formula & space group & case & functional & result \\
\hline
Pb2ZrTiO6 & Cm & -4.5% biaxial strain in the (010) plane, other dimensions held & DFT-r2SCAN & lowest optical-branch frequency at the BZ center (negative for an imaginary mode) 35.96 1/cm \\
beta-barium fluorozirconate & - & biaxially strained by +1.5% in the (001) plane & DFT-HSE06 & d_max from Zr to its first coordination shell 2.262 Å; strain along the (001) plane normal -1.726 % \\